Calculated properties

* gas-phase dissociation SiBr(NMe2)3 → SiBr(NMe2)2 + NMe2: ωB97M-V//ωB97X-D3(BJ) (remark: not checked against measurements) bond dissociation energy at 0 K 4.24 eV
* interstitial Cu in a-SiN:H with 20 at.% H, charge state q = 0, arithmetic mean over cells: PBEsol on r2SCAN geometries (remark: not checked against measurements; the glass is a bond-switching model; charge or spin leaves the guest in some cells; the guest binds to a flaw of the glass in some cells) barrier to migrate 10 Å from its lowest site 1.58 eV
* zinc-blende BN, substitutional Ta impurity at the B site (Ta_B), charge +2, defect conc. 1E20 cm-3, w/o free-carrier scattering: HSE06 (partly with r2SCAN force constants) + T-matrix and Boltzmann transport (remark: the same calculation in r2SCAN missed its lab check on dopants that give free carriers; from a small supercell, whose images affect the defect strongly) lattice thermal conductivity at 300 K (with only the defect's mass change) 333 W/(m K)
* the gas-phase dissociation WH2Cl3 → WHCl3 + H: PBE0-D3(BJ)//ωB97X-D3(BJ) (remark: not checked against measurements; a structure keeps a stray imaginary mode) bond dissociation energy at 0 K 2.13 eV
* PH* dissociation to H* and P* on the Si-terminated CoSi2(111) surface: harmonic transition-state theory on r2SCAN+rVV10//rev-vdW-DF2 (remark: the same calculation in rev-vdW-DF2 missed its lab check on barriers) log10 of the forward rate constant in s⁻¹ (200 °C) 6.2, log10 of the forward rate constant in s⁻¹ (300 °C) 7.5, log10 of the forward rate constant in s⁻¹ (400 °C) 8.3, log10 of the backward rate constant in s⁻¹ (300 °C, per site at unit coverages) 6.7
* reaction Ru(dmpd)2* → Ru(CH3C(CH)CHC(CH2)CH3)(dmpd)* + H* on Ru(0001) precovered with 5.0 H per nm², 1.59 nm² cell, dmpd: 2,4-dimethylpentadienyl: harmonic transition-state theory on r2SCAN+rVV10//rev-vdW-DF2 (remark: the same calculation in rev-vdW-DF2 missed its lab check on clean surfaces' barriers; the search may have missed a lower arrangement of the layer; the barrier may be too low, as DFT didn't follow the whole path; no saddle, as the path falls straight to the products; may be too fast, as any rise to the separated fragments isn't counted) log10 of the forward rate constant in s⁻¹ (200 °C) 13.0, log10 of the forward rate constant in s⁻¹ (300 °C) 13.1, log10 of the forward rate constant in s⁻¹ (400 °C) 13.1
* gaseous SiCl2(PMe3)⁻, doublet, anion of: dichloro(trimethylphosphine)silicon: ωB97X-D3(BJ) Hirshfeld charge on the Si atom -0.16 e, least positive Hirshfeld charge on one Cl atom -0.52 e, most positive Hirshfeld charge on one Cl atom -0.40 e, Hirshfeld charge on the trimethylphosphine ligand 0.08 e, Hirshfeld spin population on the Si atom 0.72, lowest Hirshfeld spin population on one Cl atom 0.03
* gas-phase ion-pair formation e⁻ + Hf(NH2)2(NMe2) → Hf(NH2)(NMe2)⁺ + NH2⁻ + e⁻: B2GP-PLYP-D3(BJ)//ωB97X-D3(BJ) (remark: not checked against measurements) thermochemical threshold energy at 0 K 9.61 eV
* the gas-phase reaction Si(vinyl)4 → SiH(vinyl)3 + C2H2: transition-state theory on CCSD(T)//PBE0-D3(BJ) (remark: not checked against measurements) log10 of the high-pressure rate constant in s⁻¹ (200 °C) -28.7, log10 of the high-pressure rate constant in s⁻¹ (300 °C) -21.3, log10 of the high-pressure rate constant in s⁻¹ (400 °C) -16.1
* vacancy-compensated Al-doped ZrO2 in the antipolar Pbca structure, 6.25% Al on cation sites, 1.56% V_O on O sites, in-plane lattice fixed to the polar phase's (001) plane at +3% biaxial strain, most stable orientation of this phase, one Zr30Al2O63 special quasirandom structure: DFT-LDA (remark: not checked against measurements) shortest edge of the pseudocubic cell 4.845 Å, middle edge of the pseudocubic cell 5.150 Å, longest edge of the pseudocubic cell 5.345 Å
* P substitutional at the Se site of freestanding single-layer GaSe: dielectric-dependent range-separated hybrid r2SCAN (remark: such values missed their lab check) transition level above valence band (+1/0) 0.67 eV, transition level below conduction band (+1/0) 3.07 eV, transition level relative to the vacuum level (+1/0) -6.13 eV, transition level above valence band (0/-1) 1.63 eV, transition level below conduction band (0/-1) 2.11 eV, transition level relative to the vacuum level (0/-1) -5.17 eV
* zinc-blende InP (F-43m), interstitial H, charge -1, atom: In with 1 H at 2.06 Å and 4 P at 2.56 to 2.74 Å, 2.1 Å from the defect: HSE06 ΔSCF on r2SCAN geometries (remark: such values missed their lab check, which had only other elements; one k-point can split like atoms by about 0.3 eV) core-level In 3d binding-energy shift (relative to the perfect crystal) -0.61 eV
* ordered Hf0.5Zr0.5O2 (Pc), substitutional Al impurity at the Hf site neighboring a vacant O site (Al_Hf–Vac_O), polar orthorhombic phase, Hf and Zr in alternate (001) planes, charge 0, spin 1/2, on the O site with 2 Hf and 2 Zr at a mean 2.19 Å, about C1 symmetry, nucleus: Zr with 6 O at 2.04 to 2.28 Å, 3.45 Å from the atom with the most spin: HSE06 hybrid DFT (remark: hardly checked against measurements for such a metal; much of the isotropic part may be the PAW potential's error; the isotropic part is numerically unsure by about 3 MHz; the orbital term is left out, and may be large; the isotropic part lacks core polarization) principal ⁹¹Zr hyperfine value (smallest in size) -0.20 MHz, principal ⁹¹Zr hyperfine value (middle in size) 4.51 MHz, principal ⁹¹Zr hyperfine value (largest in size) -22.4 MHz
* hydroxylated α-Al2O3(0001), with 15.3 bridging OH per nm², band of the antisymmetric N-C stretch of CH3 bonded to N (mixed with the bend of OH bonded to two Al; rock of CH3 bonded to N; one mode per cell) at the reacting site after the step O-H* + SiMe2(NMe2)2 → O-SiMe2(NMe2)* + HNMe2, 1.4 nm² cell: GGA-PBEsol (remark: the product may have lower forms) mean length of the stretching bonds 1.453 Å
* single Cu atom on freestanding GaS monolayer with one S vacancy in the top S layer, deposited from above, final relaxed position: r2SCAN+rVV10 Bader charge of Cu -0.15 e, Hirshfeld moment of Cu 0.24 μB, net spin moment 1 μB, shortest Cu-Ga distance 2.34 Å
* an adatom of O on free-standing monolayer MoS2 (2H) under 4% biaxial tension: HSE06 hybrid DFT most stable charge with Fermi level in mid gap 0.00 e, only stable charge 0.00 e
* gas-phase dissociation GaCl2(NEt2)⁻ → GaCl2⁻ + NEt2: ωB97M-V//ωB97X-D3(BJ) (remark: not checked against measurements) dissociation energy at 0 K 1.17 eV
* bilayer of a-HfO2 on top of a-InGaZnO4, In atom (bonded to 5 O at 2.09 to 2.21 Å; 2.5 Å from the defect's centre; 3.7 Å into the amorphous InGaZnO4 from the interface) at interstitial H (charge +1; 5.8 Å into the amorphous InGaZnO4 from the interface) in a stack: r2SCAN ΔSCF on HSE06 geometries (remark: atoms' shifts narrowly missed their lab check; one small model of the interface; includes a wider rearrangement of the stack) core-level In 3d binding-energy shift (relative to the mean line inside the amorphous InGaZnO4 without the defect) 0.40 eV
* hydroxylated m-HfO2(-111) slab with 2.3 singly coordinated and 2.3 bridge-bonded OH groups per nm² of surface, surface Hf atom (bonded to 7 O; 1.6 Å below the adsorbate-free surface's top heavy atom) beside intact adsorbed acetone, surface coverage 0.76 nm⁻²: PBEsol ΔSCF on r2SCAN+rVV10 geometries (remark: its lab check passed, but had no case like this; its calibration, in a metal, may not carry over; a bond of the surface opens; less sure for a transition metal in a compound) core-level Hf 4f7/2 binding energy (from the vacuum level of the adsorbate-free surface, calibrated to one measured line) 21.24 eV
* aqueous oxidation of the Si-Si bond of SiH(OH)-Si on an edge of a ten-atom cage cut from silicon and capped with H, as on a (100) face (a cluster model of silicon) by peracetic acid, explicit solvation by 3 extra H2O, etchant conc. 1 M, nonconcerted oxidation, alternate mechanism to the lowest found: LC-ωPBE-D3(BJ)/SMD//B3LYP-D4 (remark: this method missed its lab check) Gibbs energy barrier at 25 °C (largest rise from the reactants or any minimum reached first) 114.5 kJ/mol
* gas-phase formation of W(C2H5)Cl5 and Al(C2H5)2Cl from WCl6 and Al(C2H5)3 via ligand exchange: ωB97X-D3(BJ) W-C distance (new bond in the first product) 2.13 Å, W-C Mayer bond order (new bond in the first product) 1.05, Hirshfeld charge on the W in the first product 0.56 e, Al-Cl distance (new bond in the second product) 2.11 Å, Al-Cl Mayer bond order (new bond in the second product) 1.14, Hirshfeld charge on the Al in the second product 0.56 e
* InGaZnO4 in the amorphous phase, O atom (bonded to 2 In, 1 Ga and 1 Zn at 1.97 to 2.54 Å), melt-quench model no. 5, without defects: HSE06 on r2SCAN geometries (remark: such values missed their lab check; a learned potential made the glass) quadrupole coupling C_Q of ¹⁷O 1.83 MHz
* β-Ga2O3 (C2/m), C in an interstitial position (C_i), lowest-energy configuration for each charge state: r2SCAN meta-GGA (remark: not checked against measurements) relaxation volume (charge +4, Fermi level at the valence band top) 13.3 Å³, relaxation volume (charge +4, Fermi level at the conduction band bottom) 42.2 Å³, slope of the formation energy with tensile biaxial strain in the (001) plane (charge +4, Fermi level at the valence band top) -110 meV/%, slope of the formation energy with tensile strain under uniaxial stress along [100] (charge +4, Fermi level at the valence band top) 64 meV/%
* amorphous SiO2 with 4.1 OH per nm², tetrakis(dimethylamido)hafnium adsorbed on a full inhibitor layer of tris(dimethylamino)(methyl)silane (bound by SiMe(NMe2)3 + H* → SiC5H15N2* + C2H7N; 1.4 per nm²), 1.45 nm² cell, gas at 10 Pa: transition-state theory on optB88-vdW//r2SCAN+rVV10 (remark: not checked against measurements; one patch of a glass that a learned potential made; the slab has a lower form; with estimated vibrations) log10 of the equilibrium fractional coverage by the intact molecule, ignoring reactions (250 °C) -4.2
* CH3* ⟶ CH2* + H* at the Si-terminated (011) facet of PtSi (lattice constants b < a < c): rev-vdW-DF2 (remark: this method missed its lab check) activation barrier from the adsorbed reactant 1.88 eV
* bare TiN(100) surface, reaction MoOF4 → MoOF3* + F* at a full inhibitor layer of aniline (bound by aniline → C6H6N* + ½ H2; 4.5 per nm²), 1.78 nm² supercell, gas pressure 10 Pa: transition-state theory on r2SCAN+rVV10 (remark: not checked against measurements; from a constrained structure, not a true saddle; the adsorbed precursor is ionized, so this holds only at about one per cell; the inhibitors move aside, over an unknown barrier; the top may be a constrained point on the way into the layer; with estimated vibrations) Arrhenius activation energy of the reaction from the adsorbed state (400 °C) 1.29 eV, log10 of the prefactor of the reaction from the adsorbed state in s⁻¹ (400 °C) 12.2, log10 of the rate constant of the reaction from the adsorbed state in s⁻¹ (400 °C) 2.5
* formation of SiCl* and iPr-amd* from SiClN(C(CH3)(NCH(CH3)2))(CH(CH3)2)* on the NiSi(111) surface terminated by Ni and Si atoms, iPr-amd: N,N'-diisopropylacetamidinate: optB88-vdW//rev-vdW-DF2 (remark: not checked against measurements; the surface itself rearranges) reaction energy (each species adsorbed separately) -0.68 eV
* alpha-Cr2Ti: RPBE (remark: not checked against measurements) ballistic conductance per area (across the (001) plane) 0.554 ×10¹⁵ S/m², ballistic conductance per area (across the (110) plane) 0.564 ×10¹⁵ S/m², ballistic conductance per area (across the (111) plane) 0.561 ×10¹⁵ S/m², ballistic conductance per area (mean over all planes) 0.564 ×10¹⁵ S/m²
* antipolar Pbca HfO2 with a cation-site Si fraction of 6.25% and an uncompensated O-site vacancy fraction of 3.12%, relaxed lattice parameters and positions (zero stress), one Hf30Si2O62 SQS, no configurational averaging: DFT-LDA (remark: not checked against measurements) energy relative to the polar Pca21 phase 6.1 meV per formula unit
* adsorbed HF on hydroxylated hexagonal-phase La2O3(0001) with a hydroxyl density of 10.0 OH nm⁻², adsorbed without dissociation, 0.83/nm²: r2SCAN+rVV10 (remark: one of several forms of this termination; the surface is metastable, as it has a lower form; at best metastable, as a reacted form is lower in r2SCAN+rVV10) net Bader charge on the adsorbate -0.11 e, vacuum level shift on adsorption 0.57 eV
* formation of [Hf(H3SiO4)(OH)(H2O)5]²⁺ from [Hf(OH)2(H2O)6]²⁺ and H4SiO4 with release of 2 H2O in aqueous solution, ligand, in any protonation state: silicate: r2SCAN-D4/SMD//B3LYP-D4 with no outer waters (remark: not checked against measurements, and ωB97M-V/SMD's mean absolute error on binding constants is 8.1 log units) log10 of the equilibrium constant at 25 °C 4.3
* amorphous In-Ga-Zn-O (In:Ga:Zn = 2:1:2), In atom (bonded to 6 O at 2.08 to 2.34 Å), melt-quench model no. 2, without defects: r2SCAN meta-GGA (remark: such values missed their lab check, which had only other elements; a learned potential made the glass) quadrupole coupling C_Q of ¹¹⁵In 202 MHz, field-gradient asymmetry η 0.30